Calculated properties

Q: What does a dielectric-dependent hybrid + SOC give for KNbO₃/Pb₀.₅Ba₀.₅TiO₃ on GdScO₃(001) (remark: this method failed a lab check: barrier for electrons)?
A: The conduction-band offset (second layer minus the first layer) is 0.383 eV.

Q: What does HSE06 + SOC give for In₀.₃₇₅Al₀.₀₆₂₅Ga₀.₅₆₂₅P/GaP₀.₁₈₇₅As₀.₈₁₂₅ on GaAs(001)?
A: The conduction-band offset (second layer minus the first layer) is -0.192 eV, the valence-band offset (first layer minus the second layer) is -0.397 eV, the computed Eg(first layer) is 2.049 eV and the computed Eg(second layer) is 1.459 eV.

Q: What does HSE06 + SOC give for AlN/In₀.₀₆₂₅Al₀.₃₁₂₅Ga₀.₆₂₅N on AlN(0001)?
A: The conduction-band offset (second layer minus the first layer) is -1.321 eV, the computed Eg(first layer) is 5.636 eV and the computed Eg(second layer) is 3.523 eV.

Q: What does a dielectric-dependent hybrid + SOC give for β-Al1.5Ga0.5O3/β-Al1.25Ga0.75O3 on β-Al1.25Ga0.75O3(001)?
A: The conduction-band offset (second layer minus the first layer) is -0.184 eV, the computed Eg(first layer) is 6.972 eV and the computed Eg(second layer) is 6.701 eV.

Task: estimate the HSE06 + SOC result for Al₀.₈₁₂₅In₀.₁₈₇₅As/GaSb₀.₃₁₂₅P₀.₆₈₇₅ on GaAs(110).
Answer: conduction-band offset (second layer minus the first layer) 0.207 eV, valence-band offset (first layer minus the second layer) -0.510 eV, computed Eg(first layer) 1.779 eV and computed Eg(second layer) 1.477 eV

Task: estimate the HSE06 + SOC result for Al0.5625Ga0.4375N/GaN on GaN(10−10).
Answer: conduction-band offset (second layer minus the first layer) -0.558 eV, computed Eg(first layer) 4.117 eV and computed Eg(second layer) 3.222 eV

Q: What does a dielectric-dependent hybrid + SOC give for KTaO₃/SrTi₀.₅Hf₀.₅O₃ on KTaO₃(001) (remark: this method failed a lab check: barrier for electrons)?
A: The conduction-band offset (second layer minus the first layer) is 0.850 eV.

Task: estimate the a dielectric-dependent hybrid + SOC result for β-Ga1.25Al0.75O3/β-AlGaO3 on β-Ga1.25Al0.75O3(2̄01).
Answer: conduction-band offset (second layer minus the first layer) 0.262 eV, computed Eg(first layer) 5.946 eV and computed Eg(second layer) 6.275 eV